hydroxylated α-cristobalite SiO₂(101) (single silanols, 4.9 OH/nm²), C atom (in C3H9NSi; bonded to 3 H and N; one of 2 alike) of the adsorbed product of the step O-SiMe2(NMe2)* + H → O-SiMe(NMe2)* + CH4 (earlier: SiMe2(NMe2)2 binds at O-H and loses NMe2 as HNMe2), at a coverage of 0.61/nm²
functional: r2SCAN+rVV10
remark: the product may have lower forms
shortest bond length C-H: 1.09 Å
longest bond length C-H: 1.10 Å
bond length C-N: 1.47 Å
height above the adsorbate-free surface's top heavy atom: 1.7 Å